crystal; space group; case; theory; remark; result
Hf4IrRhCo2; Amm2; -; GGA-PBEsol; -; volume per atom 17 Å³ per atom
La3Fe2Ge2; Immm; -; HSE; -; frequency of the lowest Γ-point optical mode (negative values denote imaginary frequencies) 68.28 cm⁻¹
C22H24S2; P-1; under 3 GPa pressure; HSE06+D3; -; theoretical minimum direct band gap 3.279 eV
Fe2PdAlC; P4/mmm; -; DFT-LDA; doubtful; E_form -0.2 eV atom⁻¹